DFT results

Task: estimate the LDA result for K2SrPbGe2O7 in P3 (remark: doubtful: the cell and its end members may not have kept one structure).
Answer: excess enthalpy over a mechanical mixture of P$\bar{3}$ K$_{2}$Pb$_{2}$Ge$_{2}$O$_{7}$ and P$\bar{3}$ K$_{2}$Sr$_{2}$Ge$_{2}$O$_{7}$ 1.114 meV/atom

Q: What does r²SCAN give for AgSb$_{3}$Te$_{4}$ in I4/mmm?
A: The lattice parameter a is 6.239 angstrom, the c lattice constant is 12.26 angstrom, the D$_{calc}$ is 6.844 g cm⁻³, the average nearest-neighbour interatomic distance is 3.056 angstrom and the Sb–neighbour distance averaged over the 6 closest atoms is 3.106 angstrom.

Task: estimate the HSE06 result for a neutral Zn-on-Sc antisite in Pt$_{4}$ScSr$_{2}$Zn$_{3}$ in P$\bar{4}$m2 (supercell of 40 atoms).
Answer: average DOS within approximately ±0.4 eV of the Fermi level 0.309 states/eV per atom

Q: What does PET-OMat-S (machine-learned potential) give for CaGe$_{2}$MnRu in I$\bar{4}$m2?
A: The lowest zone-center optical phonon frequency (negative if imaginary) is 104.2 1/cm.